tetragonal ZrCrP [P4/nmm, tetragonal]
functional: r²SCAN
lightness in the CIE L*a*b* color space: 77
CIELAB a*: -2
CIELAB b*: 2
C*_ab: 3

K2CdBe2S4 [C2/m]
functional: r2SCAN shifted to the HSE06 gap
threshold energy for direct absorption of 1 per micrometer: 4.10 eV
computed excess of the optical onset over the energy gap: 0.73 eV
threshold energy for direct absorption of 10 per micrometer: 4.70 eV
direct contribution to the absorption coefficient at 589 nm: 0.00 per μm
ideal solar cell efficiency for a 0.5 μm thick absorber with direct absorption only: 0.4 %